First-principles data

Q: What does r2SCAN meta-GGA give for Mg7Bi2 (space group P-31m)?
A: The ρ is 4.404 g/cm³, the mean nearest-neighbor separation is 3.139 angstrom, the a-axis length is 5.828 angstrom, the c lattice constant is 7.537 angstrom and the average Mg-site bond length (12 nearest neighbors) is 3.266 angstrom.

Task: estimate the r2SCAN meta-GGA result for orthorhombic AgInSe2 (space group #74).
Answer: ρ 7.031 g/cm³, mean nearest-neighbor separation 2.791 angstrom, a-axis length 7.939 angstrom, unit-cell parameter b 11.30 angstrom and c lattice constant 8.014 angstrom
In experiments on AgInSe2 (chalcopyrite, I-42d), the density is 5.81 g/cm³ (X-ray).

Q: What does r2SCAN meta-GGA give for CoPd3Au2Sn8 (space group Pm)?
A: The ρ is 9.608 g/cm³, the mean nearest-neighbor separation is 2.691 angstrom, the a-axis length is 7.500 angstrom, the unit-cell parameter b is 4.311 angstrom, the c lattice constant is 9.530 angstrom and the conventional unit cell angle β is 105.0 °.

Task: estimate the r2SCAN meta-GGA result for Mn3SO8 (space group P2) (remark: not the ground state).
Answer: ρ 4.879 g/cm³, mean nearest-neighbor separation 1.749 angstrom, a-axis length 4.401 angstrom, unit-cell parameter b 5.350 angstrom, c lattice constant 4.718 angstrom and conventional unit cell angle β 95.54 °